First-principles data

Compound	Case	Theory	Remark	Result
amorphous 2:1:3 indium-gallium-zinc oxide	O atom (neighbours Ga at 1.84 Å (which has 4 O), Zn at 1.87 Å (4 O), In at 2.19 Å (6 O); 2.65 Å from the defect) at an O vacancy (charge +2; the missing O was bonded to 2 In and 1 Zn; nearest metals In at 2.3 Å, In at 2.5 Å, Zn at 2.8 Å, Ga at 2.9 Å and Ga at 3.0 Å)	r²SCAN	such values missed their lab check; a learned potential made the glass	¹⁷O quadrupole coupling constant (C_Q) 5.14 MHz; quadrupole asymmetry parameter η 0.55
gallium zinc oxide (amorphous, 2 Ga per 1 Zn)	O atom (bonded to 1 Ga and 2 Zn; 3.00 Å from the defect) at interstitial H (charge -1; as a hydroxyl; nearest metals Ga at 2.5 Å, Zn at 2.5 Å, Zn at 2.5 Å, Ga at 3.0 Å and Ga at 3.0 Å)	HSE06 on r2SCAN geometries	such values missed their lab check; a learned potential made the glass; metals trap two of the electrons; includes a lasting rearrangement of the glass	¹⁷O quadrupole coupling constant (C_Q) -4.50 MHz
amorphous In-Ga-Zn oxide (In:Ga:Zn = 2:3:1)	O atom (bonded to 1 In and 2 Ga; to 1 In and 2 Zn without the defect; 2.78 Å from the defect) at interstitial H (charge -1; as H on metal; nearest metals Zn at 1.6 Å, Zn at 1.8 Å, In at 2.6 Å, Ga at 3.1 Å and Ga at 3.4 Å)	HSE06 on r2SCAN geometries	such values missed their lab check; a learned potential made the glass; usually not the lowest form at this charge; includes a lasting rearrangement of the glass	¹⁷O quadrupole coupling constant (C_Q) 6.22 MHz
gallium zinc oxide (amorphous, 5 Ga per 1 Zn)	O atom (bonded to 2 Ga and 1 Zn; 2.75 Å from the defect) at an O vacancy holding two H (charge 0; as two H on metals; the missing O was bonded to 3 Ga; nearest metals Ga at 1.7 Å, Ga at 1.9 Å, Ga at 2.0 Å, Ga at 3.2 Å and Zn at 3.2 Å)	LAK on r2SCAN geometries	such values missed their lab check; a learned potential made the glass; includes a lasting rearrangement of the glass	¹⁷O quadrupole coupling constant (C_Q) -5.23 MHz
indium zinc oxide (amorphous, 5 In per 1 Zn)	O atom (bonded to 3 In; 3.49 Å from the defect) at an O vacancy (charge +2; the missing O was bonded to 3 In; nearest metals In at 1.9 Å, In at 2.1 Å, In at 3.0 Å, In at 3.6 Å and In at 3.7 Å)	r²SCAN	such values missed their lab check; a learned potential made the glass; includes a lasting rearrangement of the glass	¹⁷O quadrupole coupling constant (C_Q) 5.98 MHz; quadrupole asymmetry parameter η 0.47
gallium zinc oxide (amorphous, 1 Ga per 1 Zn)	O atom (bonded to 2 Ga and 1 Zn; 2.24 Å from the defect) at interstitial H (charge -1; as H on metal; nearest metals Ga at 1.5 Å, Zn at 2.8 Å, Zn at 2.9 Å, Ga at 3.1 Å and Ga at 3.2 Å)	HSE06 on r2SCAN geometries	such values missed their lab check; a learned potential made the glass; usually not the lowest form at this charge	¹⁷O quadrupole coupling constant (C_Q) 4.76 MHz
amorphous In-Ga-Zn oxide (In:Ga:Zn = 1:4:1)	O atom (bonded to 1 In and 2 Ga; 3.18 Å from the defect) at an O vacancy (charge +2; the missing O was bonded to 3 In and 1 Ga; nearest metals In at 2.4 Å, In at 2.5 Å, In at 2.5 Å, Ga at 2.5 Å and Ga at 3.2 Å)	LAK on r2SCAN geometries	such values missed their lab check; a learned potential made the glass; includes a lasting rearrangement of the glass	¹⁷O quadrupole coupling constant (C_Q) 3.48 MHz
amorphous In-Ga-Zn oxide (In:Ga:Zn = 3:2:1)	O atom (bonded to 3 In and 1 Zn; 3.00 Å from the defect) at interstitial H (charge +1; as a hydroxyl; nearest metals Zn at 2.4 Å, Ga at 2.5 Å, Zn at 2.5 Å, In at 2.9 Å and In at 3.1 Å)	r²SCAN	such values missed their lab check; a learned potential made the glass; the sign means little, as η is near 1	¹⁷O quadrupole coupling constant (C_Q) -2.38 MHz; quadrupole asymmetry parameter η 0.92
amorphous 3:1:1 indium-gallium-zinc oxide	O atom (bonded to 1 In, 1 Ga and 1 Zn; 3.07 Å from the defect) at an O vacancy (charge 0; the missing O was bonded to 2 In and 1 Ga; nearest metals In at 1.6 Å, Ga at 1.7 Å, In at 2.2 Å, In at 3.1 Å and Zn at 3.5 Å)	LAK on r2SCAN geometries	such values missed their lab check; a learned potential made the glass; the sign means little, as η is near 1	¹⁷O quadrupole coupling constant (C_Q) 3.95 MHz
indium gallium oxide (amorphous, 2 In per 1 Ga)	O atom (bonded to 4 In; to 3 In without the defect; 2.60 Å from the defect) at an O vacancy holding one H (charge -1; as H on metal; the missing O was bonded to 2 In and 1 Ga; nearest metals Ga at 1.6 Å, In at 1.9 Å, In at 2.4 Å, In at 3.1 Å and Ga at 3.1 Å)	HSE06 on r2SCAN geometries	such values missed their lab check; a learned potential made the glass; metals trap two of the electrons, and in HSE06 such forms are almost never as stable as charge +1	¹⁷O quadrupole coupling constant (C_Q) 5.56 MHz
indium zinc oxide (amorphous, 2 In per 1 Zn)	O atom (bonded to 2 In and 1 Zn; 3.20 Å from the defect) at two interstitial H from a split H2 (charge 0; as one H on metal and a hydroxyl; the metals nearest to either H are Zn at 1.7 Å, In at 2.1 Å, In at 2.6 Å, In at 2.8 Å and In at 2.9 Å)	r²SCAN	such values missed their lab check; a learned potential made the glass	¹⁷O quadrupole coupling constant (C_Q) 5.46 MHz; quadrupole asymmetry parameter η 0.21
gallium zinc oxide (amorphous, 1 Ga per 2 Zn)	O atom (bonded to 4 Zn at 1.90 to 2.07 Å), defect-free, quenched sample 6	HSE06 on r2SCAN geometries	such values missed their lab check; a learned potential made the glass	¹⁷O quadrupole coupling constant (C_Q) 1.54 MHz